Calculated properties

CsAcSeTe (R3m) was studied in r²SCAN, where its theoretical VBM–CBM gap equals 2.33 eV.

tetragonal barium magnesium bismuth fluoride (BaMgBiF) (P4/nmm, tetragonal) (-2% biaxial strain in the (001) plane) was studied in r2SCAN+D3(BJ), where its low-frequency dielectric constant equals 13.9.